DFT results

We ran r2SCAN+rVV10 on Ce-doped monoclinic HfO2 (P21/c) with 6.25% of cation sites substituted (in-plane lattice fixed to the polar phase's (111) plane at +2% biaxial strain, most stable orientation of this phase, one Hf30Ce2O64 special quasirandom structure) and found that its density is 10.262 g/cm3 and its effective polar optical phonon frequency is 330 1/cm. When Ga-site Ti with added H close to the a-HfO2/a-InGa3Zn2O8 interface (d_int = 3.0 Å (in a-InGa3Zn2O8, from interface #1)) is calculated with hybrid DFT (HSE06) (remark: one site in one model; includes a wider rearrangement of the stack; not checked against measurements), the E_b(H) at E_F = E_V of a-InGa3Zn2O8 (vs. free H atom, E_b > 0 means bound) is 5.83 eV, the E_b(H) at E_F = midgap of a-InGa3Zn2O8 (vs. free H atom, E_b > 0 means bound) is 4.40 eV and the dissociation energy for release of a free H atom, E_F = E_CBM of a-InGa3Zn2O8 is 2.97 eV. We ran DFT (r2SCAN) on an O atom (bonded to 1 Ga and 2 Zn at 1.82 to 1.97 Å) in amorphous In-Ga-Zn oxide (In:Ga:Zn = 1:3:2) (defect-free, quenched sample 4) (remark: such values missed their lab check; a learned potential made the glass) and found that its electric quadrupole coupling constant C_Q of the O-17 nucleus is 4.00 MHz and its EFG asymmetry parameter η is 0.59. We ran r2SCAN+rVV10 on one Ag atom on free-standing monolayer graphene with three missing atoms forming a trivacancy (at its final position after adsorption) (remark: this method missed its lab check) and found that its out-of-plane distance from the center plane of the sheet is 1.46 Å. We ran LAK on r2SCAN geometries on a Zn atom (bonded to 4 O; to 5 O without the defect; 2.48 Å from the defect) at interstitial H (charge -1; as H on metal; nearest metals Ga at 1.6 Å, Ga at 2.4 Å, Zn at 2.5 Å, Zn at 3.0 Å and In at 3.5 Å) in amorphous mixed oxide of indium, gallium and zinc in the atomic proportions 2:2:1 (remark: such values missed their lab check; a learned potential made the glass; usually not the lowest form at this charge; includes a lasting rearrangement of the glass) and found that its ⁶⁷Zn NMR quadrupolar coupling parameter C_Q is -30.2 MHz. We ran RPBE//rev-vdW-DF2 on cyclo[CCCHCHCHCH](ads) → CCHCHCHCHC(ads) on Ru(10-11) (remark: not checked against measurements) and found that its ΔE_rxn (species adsorbed separately) is -0.54 eV. When an ordered monolayer of the thiol C12H10S (R-SH → RS* + ½ H2, R = biphenyl-4-yl) on bare Cu(100) (4.51 molecules per nm², 2 per cell) is calculated with rev-vdW-DF2 (remark: this kind of calculation missed its lab check; without the metal adatoms that real thiolates bind; such tilts were far too large), the average tilt of the tails away from the perpendicular to the surface is 22 deg. We ran hybrid DFT (HSE06) on an O atom (bonded to 3 Al at 1.77 to 1.85 Å; 2.4 Å from the defect's centre; 3.7 Å into the amorphous Al2O3 from the interface) at an O vacancy (charge 0; 3.1 Å into the amorphous Al2O3 from the interface) in a stack of amorphous ZrO2/amorphous Al2O3 heterostructure (remark: one small model of the interface; includes a wider rearrangement of the stack) and found that its q_O (IAO, ground state) is -0.89 e. When the second transition state in the aqueous cleavage of the Si-H bond of Si(SiH3)3-H (a cluster model of silicon) by HF2⁻ with NH4⁺ (3 further explicit waters, etchant at 1 mol/L, its parts already together, associative path; at this point: Si-H breaks and H transfer) is calculated with B3LYP-D4/C-PCM, the Si-H bond distance (bond to the leaving group) is 1.912 Å and the absolute value of the imaginary frequency is 376 1/cm. We ran ωB97M-V//ωB97X-D3(BJ) on the gas-phase dissociation HfCp2(OMe)2⁻ → HfCp(OMe)2 + Cp⁻ (remark: not checked against measurements; more diffuse functions might bind the anion more; the ion is at best metastable) and found that its 0 K dissociation energy is 1.52 eV. When the aqueous [Mo(OH)2(H2O)4]⁺ ion (quartet state, octahedral geometry) is calculated with ωB97M-V/SMD//B3LYP-D4 with no outer waters, the highest occupied orbital eigenvalue ε_H is -7.944 eV, the LUMO level (possibly a diffuse orbital) is 0.441 eV, the ΔG_solv (implicit solvent) is -376.0 kJ mol⁻¹ and the magnitude of the dipole moment with the center of mass as origin is 8.28 D. We ran rev-vdW-DF2 on the reaction AlH(Me-amd)* → AlH* + Me-amd* on Al-terminated θ-CuAl2(001) (Me-amd: N,N'-dimethylacetamidinate) (remark: this method missed its lab check) and found that its intrinsic activation energy of the surface step, from the adsorbed reactant is 0.54 eV. We ran RPBE//PBE0-D3(BJ) on the gas-phase reaction cyclo[C(CH3)CH2CH2CHCHCH] → cyclo[C(CH3)CHCH2CHCHCH] + H (remark: not checked against measurements) and found that its ΔH_298K of reaction is 285.6 kJ mol⁻¹. When the reaction Si-H + H2O → Si-OH + H2 of one molecule with one Si-H bond in Si40C44H60 model of a-SiC:H at 42 at% H (scissile bond 1.49 Å, one site picked for low product energy, Si reaction center bound to 1 H and 3 C, departing H bound to 1 Si) is calculated with transition-state theory on r2SCAN+rVV10 (remark: not checked against measurements; the glass is a bond-switching model; no tunnelling or back reaction), the pre-exponential factor including the ZPE term at 900 °C (log10 of the value in s⁻¹) is 12.5. We ran hybrid DFT (HSE06) on an interstitial H atom adjacent to the B vacancy in h-BN (at the measured lattice, charge -1, spin 1/2, about C2v symmetry, nucleus: B with 3 N at 1.41 to 1.48 Å, 1.41 Å from the atom with the most spin, mean of 2 alike) (remark: in a test radical the isotropic part was over 25% off the all-electron value) and found that its ¹¹B Fermi contact term A_iso is 8.56 MHz and its dipolar hyperfine coupling T of ¹¹B (A∥ = a_iso + 2T) is 5.22 MHz. We ran r2SCAN+rVV10 on the reaction Si-N + H2 → Si-H + H-N of one molecule with one Si-N bond in non-crystalline SiOCN with 11 atom % H (represented by Si40O40N18C10H14) (at one 1.74 Å bond picked for a low transition state, with the attacked Si bonded to 1 O, 1 N and 2 C, and the leaving N to 1 H and 2 Si at angles of 113° and 121° to the bond, in the product) (remark: the glass is a bond-switching model) and found that its atoms-in-molecules (AIM) charge on the Si undergoing attack is 2.87 e, its partial charge (Bader) on the leaving N is -1.61 e, its Bader charge of the molecule's attacking hydrogen is -0.66 e and its q_Bader(transferred H) is 0.43 e.